## In4P3As (space group Cm), +1.5% biaxial strain in the (001) plane
DFT-r2SCAN results
d<sub>max</sub> from In to its first coordination shell: 2.647 Å
lattice strain perpendicular to the (001) planes: -1.285 %

## InAlN<sub>2</sub> (space group Pmn2<sub>1</sub>, no. 31), (001) in-plane biaxial strain of +3%
DFT-PBE results
d<sub>max</sub> from In to its first coordination shell: 2.237 Å
lattice strain perpendicular to the (001) planes: -2.220 %

## In2O3 (space group C2/m), +1% uniaxial strain along [001]
DFT-PBEsol results
d<sub>max</sub> from In to its first coordination shell: 2.320 Å
average transverse strain: -0.369 %

## InGaAlAs<sub>3</sub> (space group Imm2, no. 44)
DFT-PBE results
d<sub>max</sub> from In to its first coordination shell: 2.646 Å

## In4Te3S (space group Cmmm), +1.6% biaxial strain in the (001) plane
DFT-PBE results
d<sub>max</sub> from In to its first coordination shell: 3.684 Å
lattice strain perpendicular to the (001) planes: -1.000 %

## In<sub>2</sub>SbCl (space group Pmn2<sub>1</sub>, no. 31), -1% uniaxial deformation along [010]
DFT-PBEsol results
d<sub>max</sub> from In to its first coordination shell: 3.199 Å
average transverse strain: 0.269 %

## InGa<sub>6</sub>AlN<sub>8</sub> (space group Pm, no. 6), (010) in-plane biaxial strain of +0.5%
DFT-PBEsol results
d<sub>max</sub> from In to its first coordination shell: 2.141 Å
lattice strain perpendicular to the (010) planes: -0.327 %

## InAl<sub>5</sub>N<sub>6</sub> (space group Cm, no. 8), (100) in-plane biaxial strain of -1.2%
DFT-r2SCAN results
d<sub>max</sub> from In to its first coordination shell: 2.114 Å
lattice strain perpendicular to the (100) planes: 0.910 %